Fe2Ni9Si (space group P4/mmm) by WC → net magnetic moment μ 0.83 μB per atom
IrTi (space group P4/mmm), uniaxial strain ε = +1.6% along [110] by HSEsol → theoretical electronic band gap 0.00 eV [experiment: unstrained IrTi (phase not stated): band gap 0 eV (a metal, no gap)]
SnZnAg$_{2}$STe$_{3}$ (space group Cm) by PBEsol → heat of formation -0.19 eV per atom
SnAlAu$_{2}$Ba (space group P4/nmm), under 0.5 GPa pressure by r2SCAN → change in cell volume -0.728 %
IrW$_{2}$Ta$_{2}$ (space group I4/mmm) by LDA → theoretical electronic band gap 0.00 eV
Li3AgSc4Se8 (space group P-3m1) by PET-OMAD-S (machine-learned potential) → heat of formation -1.48 eV per atom
ZnSiPSb (space group Cc) by HSE06 → conduction-band effective mass 0.36 m₀
MgZrPdIn (space group F-43m) by r2SCAN → cell volume per atom 19.3 Å³ per atom
ordered Hf$_{2}$Sc$_{0.5}$Ga$_{0.5}$N (space group P-6m2) by PBEsol → heat of formation -1.13 eV per atom
Y$_{2}$NdO$_{4}$Cl (space group P4/mmm) by HSE06 → largest local spin magnetic moment μ$_{spin}$ 2.825 μ_B
IrLiSi$_{2}$O$_{6}$ (space group R3) by HSE06 (remark: without LO-TO splitting) → maximum zone-center phonon frequency (no LO-TO splitting) 826 1/cm
ZrMgTe$_{2}$ (space group P6$_{3}$/mmc), under 0.5 GPa pressure by HSE06 → unit-cell parameter a 4.028 angstrom, c 14.09 angstrom, density 6.222 g/cm³, mean NN distance 2.907 angstrom, smallest first-neighbour distance of zirconium 2.936 angstrom, maximum first-shell bond length around zirconium 2.936 angstrom